* Ca4Zn2N2AsP [Pm]: MACE-MPA-0+D3(BJ) (machine-learned potential) shear modulus (Hill average) 37.90 GPa, Young's modulus (Hill average) 96.48 GPa, Poisson's ratio (Hill average) 0.273, longitudinal speed of sound in a polycrystal 5.617 km/s, transverse speed of sound in a polycrystal 3.138 km/s, elastic Debye temperature 394.4 K
* LiYbCu2P2 [P-3m1]: PET-OMat-S (machine-learned potential) shear modulus (Hill average) 52.19 GPa, Young's modulus (Hill average) 127.5 GPa, elastic constant C11 225.3 GPa, elastic constant C12 62.66 GPa, elastic constant C13 31.61 GPa, elastic constant C33 80.09 GPa